DFT results

Crystal; Symmetry; Functional; Result
Ga1 Ta2 Te2; C2/m; r²SCAN; "density ρ 8.89 g cm⁻³; energy above the convex hull of competing phases 86 meV/atom; atomisation energy per atom 4.99 eV/atom; DOS at the Fermi level 0.24 per eV per atom"
Mg2GeTe4; Pnma; HSE; "calculated minimum direct band gap 1.24 eV; calculated band gap with SOC 0.90 eV"
Cl4 Cs2 Ge1; C2/m; r²SCAN+rVV10; "density ρ 3.40 g cm⁻³; energy above the convex hull of competing phases 13 meV/atom; atomisation energy per atom 3.35 eV/atom"
(02-21)-oriented N38 Zr37 surface; R-3; r²SCAN; work function φ 2.5 eV